Im-3m Nb(100) on Pmc21 InGaN2(010) [wurtzite (10-10)] by r2SCAN+rVV10 => shortest distance across 2.10 Å, interface dipole -0.940 eV
AuSn(101̄0)/YCuS₂(100) junction by r2SCAN+rVV10 => shortest distance across 2.54 Å, interface dipole -0.257 eV